Simulation summary

Calculations on YSb15 (space group R3m) with DFT-r2SCAN yield a lattice constant a of 8.698 Å and a lattice constant c of 22.81 Å.
Calculations on triclinic HfNb4WC4 (space group No. 2) with DFT-r2SCAN yield a lattice constant a of 3.163 Å, a lattice constant b of 5.473 Å and a lattice constant c of 7.703 Å.
Calculations on In at the vanadium position in monoclinic LuVO4 (space group No. 15) (1-in-4 replacement) with DFT-HSE06 yield a lattice constant a of 5.101 Å, a lattice constant c of 11.05 Å, a mean distance from the doped site to its 4 nearest neighbours of 2.055 Å and a change in volume per atom of 5.308 %.
With DFT-r2SCAN, we obtain for P at the S position (site 1 of 2) in a sheet of Pt3TeS4Se (1-in-16 replacement) a lattice constant a of 6.309 Å, a height between the outermost atoms of 2.827 Å, a mean distance from the doped site to its 3 nearest neighbours of 2.353 Å and a change in area per atom of 0.436 %.
Calculations on tetragonal ordered HgSe0.125Te0.875 (space group No. 111) with DFT-r2SCAN yield a lattice constant a of 6.527 Å and a lattice constant c of 13.04 Å.
With DFT-r2SCAN, we obtain for rhombohedral RbAlSbH (space group No. 160) a lattice constant a of 4.398 Å and a lattice constant c of 19.79 Å.
With DFT-r2SCAN, we obtain for Nb substituting for Si in β-Si3N4 (space group P63/m) (16.7% Nb) a lattice constant a of 7.848 Å, a lattice constant c of 2.921 Å, a mean distance from the doped site to its 4 nearest neighbours of 1.974 Å and a change in volume per atom of 8.274 %.
Calculations on Bi substituting for Sb in Ba2Sr2Sb2O (space group I4/mmm) (1 in 10) with DFT-r2SCAN yield a lattice constant a of 5.093 Å, a lattice constant c of 18.03 Å, a mean distance from the doped site to its 9 nearest neighbours of 3.600 Å and a change in volume per atom of 0.298 %.
With DFT-r2SCAN, we obtain for monoclinic AuCu4 (space group No. 12) a lattice constant a of 8.317 Å, a lattice constant b of 3.683 Å and a lattice constant c of 5.881 Å.
With HSE06+D3, we obtain for orthorhombic BH3S (space group No. 26) a lattice constant a of 3.047 Å and a lattice constant b of 7.629 Å.
Calculations on H3Sn2PCO3Cl2 (space group P-1) with r2SCAN+rVV10 yield a lattice constant a of 4.699 Å, a lattice constant b of 6.059 Å and a lattice constant c of 13.56 Å.
With DFT-r2SCAN, we obtain for Ga at the Cu position in cubic CuBC4N4 (space group No. 215) (1-in-4 replacement) a lattice constant a of 5.373 Å, a mean distance from the doped site to its 4 nearest neighbours of 1.867 Å and a change in volume per atom of -0.669 %.